When Ca3MgF8 [No. 221] is calculated with AM05 (remark: doubtful: the cell and its end members may not have kept one structure), the energy of mixing from CaF2 and MgF2 in the Fm-3m structure is 28.87 meV/atom.
We ran PET-MAD-S 1.6 (machine-learned potential) on CaMgF4 [No. 123] (remark: doubtful: the cell and its end members may not have kept one structure) and found that its energy of mixing from CaF2 and MgF2 in the Fm-3m structure is 44.88 meV/atom.